DFT results

Crystal, Space group, Functional, Result
ZrSi₂ (zirconium silicide), #180, WC, density of states within about 0.2 eV of the Fermi energy 0.438 states/eV per atom; relative total energy (Cmcm phase taken as zero) 131.0 meV atom⁻¹
AgBrCl, #11, rVV10+SOC, density of states within about 0.2 eV of the Fermi energy 0.700 states/eV per atom